Task: estimate the TM result for MgCd₂Y₃Au₂Ag in Amm2, No. 38 (ordered, space group Amm2, 67% unlike pairs).
Answer: calculated energy band gap 0.00 eV

Q: What does rev-vdW-DF2 give for CaAuBi in P63/mmc?
A: The calculated energy band gap is 0.00 eV.

Task: estimate the HISS result for ZrAlNi₆ in P4/mmm, No. 123 (lattice parameters set to ZrCoNi₆ values).
Answer: calculated energy band gap 0.00 eV

Task: estimate the rSCAN result for Sc₂Hf₅ZrN₈ in I4/mmm, No. 139.
Answer: calculated energy band gap 0.00 eV

Q: What does DFT (r2SCAN) give for S in R-3m?
A: The calculated energy band gap is 0.00 eV.
Measurements on S (Fddd) find a band gap of 2.65 eV (direct).

Q: What does hybrid DFT (HSE06) give for Y2Ir6B in Fm-3m (+2% biaxial strain in the (001) plane, other dimensions held)?
A: The calculated energy band gap is 0.00 eV.

Q: What does DFT (PBEsol) give for PdSn in P6/mmm, No. 191?
A: The calculated energy band gap is 0.00 eV.
As measured, PdSn (B31, Pnma) has a band gap of 0 eV (a metal, no gap).

Task: estimate the B3PW91 result for C₄Cl₄S₃ in P-1, No. 2 (pressure: 3 GPa).
Answer: calculated energy band gap 3.22 eV

Q: What does DFT (r2SCAN) give for In₆BAs₇ in R3m, No. 160?
A: The calculated energy band gap is 0.00 eV.

Q: What does TM give for V₁₀Fe in C2/m, No. 12?
A: The calculated energy band gap is 0.00 eV.

Task: estimate the GW (G0W0@r2SCAN) result for Ga₄AlInN₆ in Cmmm, No. 65 (uniaxial [001] strain of -0.8%).
Answer: calculated energy band gap 1.36 eV

Q: What does DFT (PBEsol) give for CN in F-43m?
A: The calculated energy band gap is 0.00 eV.

Q: What does DFT (LDA) give for Mg₃IrAu₂ in P4/mmm, No. 123?
A: The calculated energy band gap is 0.00 eV.

Q: What does TM give for Cd₂Hg₂SeTe₃ in P1, No. 1?
A: The calculated energy band gap is 0.00 eV.

Q: What does hybrid DFT (HSE06) give for chalcopyrite CuInS2 in I-42d (+2% uniaxial strain along [100])?
A: The calculated energy band gap is 1.18 eV.
When unstrained CuInS2 (chalcopyrite, I-42d) is measured, the band gap is 1.5 eV (298 K).

Task: estimate the hybrid DFT (HSE06) result for Mg2Pb5S5Se2 in Cm (-2% uniaxial strain along [010]).
Answer: calculated energy band gap 0.91 eV

Q: What does DFT (r2SCAN) give for Ni₅In₂ in Cccm, No. 66 ((001) plane strained biaxially by +3%)?
A: The calculated energy band gap is 0.00 eV.

Q: What does hybrid DFT (HSE06) give for BaZrPd2Sb2 in P-3m1 (-3% biaxial strain in the (0001) plane)?
A: The calculated energy band gap is 0.00 eV.

Q: What does WC give for PdIn in Pm-3m, No. 221?
A: The calculated energy band gap is 0.00 eV.
When it is measured, the band gap is 0 eV (B2, a metal, no gap).

Task: estimate the HSEsol result for RhPt₈ in I4/mmm, No. 139.
Answer: calculated energy band gap 0.00 eV

Task: estimate the r2SCAN+rVV10 result for MnTe in R-3m, No. 166.
Answer: calculated energy band gap 0.56 eV
In experiments on MnTe (B8, P63/mmc), the optical gap is 1.3 eV.

Task: estimate the sX-LDA result for GaAlPAs in Pmm2, No. 25 ((001) plane strained biaxially by -1%).
Answer: calculated energy band gap 1.46 eV

Task: estimate the hybrid DFT (HSE06) result for GdNb2Al4 in I4/mmm.
Answer: calculated energy band gap 0.00 eV

Q: What does r2SCANh give for Tl4C2SeS5 in C2?
A: The calculated energy band gap is 2.47 eV.

Q: What does r2SCAN+rVV10 give for MgZn₂HgSTe₃ in Pm, No. 6?
A: The calculated energy band gap is 0.64 eV.

Task: estimate the DFT (r2SCAN) result for FePtO₄ in Imm2, No. 44.
Answer: calculated energy band gap 0.00 eV

Q: What does DFT (LDA) give for HfZrPt₁₂In₂ in I4/mmm, No. 139 ((110) plane strained biaxially by +4.5%)?
A: The calculated energy band gap is 0.00 eV.

Task: estimate the GAM result for Sr₄Te₃ in R-3m, No. 166 (under uniaxial strain of -2.4% in the [1-100] direction, other dimensions fixed).
Answer: calculated energy band gap 0.00 eV

Q: What does hybrid DFT (HSE06) give for CsCl-type UBi?
A: The calculated energy band gap is 0.00 eV.

Task: estimate the DFT (LDA) result for Hg₂Ge₂SeS in P2₁/m, No. 11.
Answer: calculated energy band gap 0.00 eV

Q: What does rVV10 give for TaNbS₄ in P-3m1, No. 164 ((0001) plane strained biaxially by -1%)?
A: The calculated energy band gap is 0.00 eV.

Task: estimate the hybrid DFT (HSE06) result for Na4ZnP2 in R-3m.
Answer: calculated energy band gap 1.60 eV